Computed values

monoclinic HfO2 (-111), hydroxylated to 2.3 terminal and 2.3 bridging OH per nm², with 1.5 HF adsorbed per nm², 1.31 nm² surface cell
functional: r²SCAN+rVV10
⟨q_Bader⟩, added F, CN_Hf = 1: -0.76 e
average F–Hf bond length of added F bonded to 1 Hf: 2.007 Å

initially clean AlN(10-10) with 4.3 adsorbed HCl molecules per nm², 0.93 nm² surface cell
functional: r²SCAN+rVV10
⟨q_Bader⟩, added H, CN_N = 1: 0.41 e
average H–N bond length of added H bonded to 1 N: 1.026 Å